First-principles data

- In0.625Al0.375As0.25P0.75/InxGa1−xP (x = 0.6875) heterostructure, coherently strained to (001)-oriented In0.8125Al0.1875P: HSE06 + spin-orbit coupling electron barrier from the first layer into the second -0.289 eV, hole barrier from the first layer into the second -0.089 eV, calculated first layer's gap 1.885 eV, calculated second layer's gap 1.507 eV
- AlN/In0.0625Al0.1875Ga0.75N on AlN(0001): HSE06 + spin-orbit coupling (remark: this method failed a lab check: barrier for holes) hole barrier from the first layer into the second -0.842 eV
- Co substituting for Ni at the NiGe(101)/Ge(111) interface, 1.79 × 10¹⁴ atoms per square centimeter: HSE06 (remark: an idealized interface; the same calculation in r2SCAN failed its lab check) segregation energy (from the interior of NiGe) -0.18 eV
- C54 RuAl2(001)/rhombohedral Al2O3(0001) heterojunction: r2SCAN+rVV10 with HSE06 band edges valence offset (film less substrate) 4.52 eV, conduction offset (film less substrate) -3.08 eV
- RuAl(110)/SnO monolayer junction: r2SCAN+rVV10 (remark: the sheet didn't stay whole) unrelaxed work of separation 2.126 J/m², spacing 2.40 Å, work function of the contact 4.848 eV, change of vacuum level on adding the sheet -0.670 eV
- MoNi4/3C-SiC(100) interface: r2SCAN with HSE06 band edges (remark: this method failed its lab check) electron barrier 0.70 eV, hole barrier 1.52 eV
- D8m W5Si3(100)/cubic TiC(100): r2SCAN+rVV10 work of separation 2.25 J/m², shortest distance across 2.19 Å, contact potential -0.15 eV
- NiSi2(111)/GaS monolayer junction: r2SCAN+rVV10 unrelaxed work of separation 0.288 J/m², spacing 3.267 Å, work function of the contact 4.531 eV, change of vacuum level on adding the sheet -0.081 eV
- LaScO3/LaAlxIn1−xO3 (x = 0.5) heterostructure, coherently strained to (001)-oriented LaAl0.5In0.5O3: a dielectric-dependent hybrid + spin-orbit coupling hole barrier from the first layer into the second 0.090 eV, calculated first layer's gap 6.209 eV, calculated second layer's gap 6.271 eV
- largely disordered Ca3Zn/a-HfSiO4 interface: r²SCAN (remark: a learned potential made the glass; this method failed its lab check) effective work function 3.550 eV
- 2D heterostructure TiNBr/MoS2: r2SCAN+rVV10 with HSE06 band edges (remark: this method failed a lab check: barrier for holes) hole barrier from the lower sheet into the upper 0.729 eV
- oP10-CrB4(101)/tetragonal AlGaAs2(001) [zincblende (100)]: r2SCAN+rVV10 with HSE06 band edges (remark: this method failed a lab check: a barrier's change between two metals on one substrate) electron barrier 0.76 eV, hole barrier 0.99 eV
- monolayer BiOI on MoSi2(110): r2SCAN+rVV10 with HSE06 band edges (remark: this method failed a lab check: a barrier's change between two contacts, against spectra) hole barrier 2.646 eV
- Zn0.9375Mg0.0625S0.0625Se0.9375/MgS on GaAs(001): HSE06 + spin-orbit coupling electron barrier from the first layer into the second 0.576 eV, hole barrier from the first layer into the second 1.556 eV, calculated first layer's gap 2.402 eV, calculated second layer's gap 4.534 eV
- P6/mmm ThNi2(0001) on P63/m Ca5P3O12F(11-20): r2SCAN+rVV10 shortest distance across 1.97 Å, interface dipole 1.53 eV
- RhGa on ZnO(000-1): r²SCAN interface energy 1.51 J/m²